Computed values

| Formula | Case | Method | Remark | Result |
|---|---|---|---|---|
| N–La pair (neutral atoms, isolated) | state: lowest found, energy reference: free atoms | scalar-relativistic Hartree-Fock | not checked against measurements | pair interaction energy at an interatomic distance of 1.1 Å 36.87 eV; pair interaction energy at an interatomic distance of 1.2 Å 20.07 eV; pair interaction energy at an interatomic distance of 1.3 Å 10.08 eV; pair interaction energy at an interatomic distance of 1.4 Å 4.286 eV; pair interaction energy at an interatomic distance of 1.5 Å 1.066 eV |
| Li–Rh pair (neutral atoms, isolated) | state: lowest found, energy reference: free atoms | scalar-relativistic LDA | not checked against measurements | pair interaction energy at an interatomic distance of 0.35 Å 804.4 eV; pair interaction energy at an interatomic distance of 0.4 Å 563.1 eV; pair interaction energy at an interatomic distance of 0.45 Å 402.0 eV; pair interaction energy at an interatomic distance of 0.5 Å 292.7 eV; pair interaction energy at an interatomic distance of 0.6 Å 163.6 eV; pair interaction energy at an interatomic distance of 0.7 Å 95.81 eV |
| K–Au pair (neutral atoms, isolated) | state: lowest found, energy reference: free atoms | scalar-relativistic Hartree-Fock | not checked against measurements | pair interaction energy at an interatomic distance of 1.3 Å 46.41 eV; pair interaction energy at an interatomic distance of 1.4 Å 31.39 eV; pair interaction energy at an interatomic distance of 1.5 Å 21.40 eV; pair interaction energy at an interatomic distance of 1.6 Å 14.70 eV; pair interaction energy at an interatomic distance of 1.8 Å 6.983 eV; pair interaction energy at an interatomic distance of 2 Å 3.138 eV |
| I–Cs pair (neutral atoms, isolated) | state: lowest found, energy reference: free atoms | scalar-relativistic MP2 | not checked against measurements | pair interaction energy at an interatomic distance of 1.4 Å 86.04 eV; pair interaction energy at an interatomic distance of 1.5 Å 62.06 eV; pair interaction energy at an interatomic distance of 1.6 Å 44.74 eV; pair interaction energy at an interatomic distance of 1.8 Å 23.64 eV; pair interaction energy at an interatomic distance of 2 Å 11.54 eV; pair interaction energy at an interatomic distance of 2.2 Å 4.495 eV |
| P–V pair (neutral atoms, isolated) | state: lowest found, energy reference: free atoms | scalar-relativistic r2SCAN | not checked against measurements | pair interaction energy at an interatomic distance of 0.45 Å 1001.9 eV; pair interaction energy at an interatomic distance of 0.5 Å 747.6 eV; pair interaction energy at an interatomic distance of 0.6 Å 445.4 eV; pair interaction energy at an interatomic distance of 0.7 Å 283.8 eV |
| Ba–W pair (neutral atoms, isolated) | state: lowest found, energy reference: free atoms | scalar-relativistic PBE0 | not checked against measurements | pair interaction energy at an interatomic distance of 0.4 Å 8683.9 eV; pair interaction energy at an interatomic distance of 0.45 Å 6008.3 eV; pair interaction energy at an interatomic distance of 0.5 Å 4306.6 eV; pair interaction energy at an interatomic distance of 0.6 Å 2370.1 eV; pair interaction energy at an interatomic distance of 0.7 Å 1361.0 eV; pair interaction energy at an interatomic distance of 0.8 Å 808.0 eV |
| an isolated pair of neutral N and Ga atoms | lowest electronic state found, relative to the separate atoms | scalar-relativistic Hartree-Fock | not checked against measurements | pair interaction energy at an interatomic distance of 1.5 Å 2.339 eV; pair interaction energy at an interatomic distance of 1.6 Å 1.041 eV |
| H–Te pair (neutral atoms, isolated) | state: lowest found, energy reference: free atoms | scalar-relativistic Hartree-Fock | not checked against measurements | pair interaction energy at an interatomic distance of 0.25 Å 689.4 eV; pair interaction energy at an interatomic distance of 0.3 Å 465.2 eV; pair interaction energy at an interatomic distance of 0.35 Å 322.1 eV; pair interaction energy at an interatomic distance of 0.4 Å 228.9 eV; pair interaction energy at an interatomic distance of 0.45 Å 167.3 eV; pair interaction energy at an interatomic distance of 0.5 Å 125.4 eV |
| Sr–Cd pair (neutral atoms, isolated) | state: lowest found, energy reference: free atoms | scalar-relativistic r2SCAN | not checked against measurements | pair interaction energy at an interatomic distance of 3.5 Å -0.094 eV |
| Li–Ne pair (neutral atoms, isolated) | state: lowest found, energy reference: free atoms | scalar-relativistic CCSD(T) | not checked against measurements | pair interaction energy at an interatomic distance of 0.25 Å 483.2 eV; pair interaction energy at an interatomic distance of 0.3 Å 326.1 eV; pair interaction energy at an interatomic distance of 0.35 Å 232.7 eV; pair interaction energy at an interatomic distance of 0.4 Å 174.9 eV; pair interaction energy at an interatomic distance of 0.45 Å 137.8 eV; pair interaction energy at an interatomic distance of 0.5 Å 111.9 eV |
| F–Cr pair (neutral atoms, isolated) | state: lowest found, energy reference: free atoms | scalar-relativistic MP2 | not checked against measurements | pair interaction energy at an interatomic distance of 0.125 Å 10608.1 eV; pair interaction energy at an interatomic distance of 0.15 Å 7710.7 eV; pair interaction energy at an interatomic distance of 0.25 Å 2731.5 eV; pair interaction energy at an interatomic distance of 0.3 Å 1815.9 eV; pair interaction energy at an interatomic distance of 0.35 Å 1274.5 eV; pair interaction energy at an interatomic distance of 0.4 Å 916.2 eV |
| Zn–As pair (neutral atoms, isolated) | state: lowest found, energy reference: free atoms | scalar-relativistic LDA | not checked against measurements | pair interaction energy at an interatomic distance of 0.25 Å 10073.9 eV; pair interaction energy at an interatomic distance of 0.3 Å 6646.6 eV; pair interaction energy at an interatomic distance of 0.35 Å 4389.7 eV; pair interaction energy at an interatomic distance of 0.4 Å 2996.6 eV; pair interaction energy at an interatomic distance of 0.45 Å 2132.2 eV; pair interaction energy at an interatomic distance of 0.5 Å 1557.7 eV |
| K–Co pair (neutral atoms, isolated) | state: lowest found, energy reference: free atoms | scalar-relativistic CCSD(T) | not checked against measurements | pair interaction energy at an interatomic distance of 0.5 Å 983.0 eV; pair interaction energy at an interatomic distance of 0.6 Å 531.0 eV; pair interaction energy at an interatomic distance of 0.7 Å 288.2 eV; pair interaction energy at an interatomic distance of 0.8 Å 165.2 eV; pair interaction energy at an interatomic distance of 0.9 Å 99.88 eV; pair interaction energy at an interatomic distance of 1 Å 62.81 eV |
| Se–Cd pair (neutral atoms, isolated) | state: lowest found, energy reference: free atoms | scalar-relativistic PBE0 | not checked against measurements | pair interaction energy at an interatomic distance of 0.3 Å 9886.8 eV; pair interaction energy at an interatomic distance of 0.35 Å 6661.5 eV; pair interaction energy at an interatomic distance of 0.4 Å 4714.7 eV; pair interaction energy at an interatomic distance of 0.45 Å 3338.1 eV; pair interaction energy at an interatomic distance of 0.5 Å 2383.5 eV; pair interaction energy at an interatomic distance of 0.6 Å 1319.1 eV |
| an isolated pair of neutral Ca and Cs atoms | lowest electronic state found, relative to the separate atoms | scalar-relativistic r2SCAN | not checked against measurements | pair interaction energy at an interatomic distance of 2 Å 7.985 eV; pair interaction energy at an interatomic distance of 2.2 Å 4.537 eV; pair interaction energy at an interatomic distance of 2.4 Å 2.678 eV; pair interaction energy at an interatomic distance of 2.6 Å 1.649 eV; pair interaction energy at an interatomic distance of 2.8 Å 1.035 eV; pair interaction energy at an interatomic distance of 3 Å 0.635 eV |
| Ca–Ba pair (neutral atoms, isolated) | state: lowest found, energy reference: free atoms | scalar-relativistic Hartree-Fock | not checked against measurements | pair interaction energy at an interatomic distance of 2.2 Å 5.798 eV; pair interaction energy at an interatomic distance of 2.4 Å 3.638 eV; pair interaction energy at an interatomic distance of 2.6 Å 2.410 eV; pair interaction energy at an interatomic distance of 2.8 Å 1.667 eV; pair interaction energy at an interatomic distance of 3 Å 1.204 eV; pair interaction energy at an interatomic distance of 3.25 Å 0.671 eV |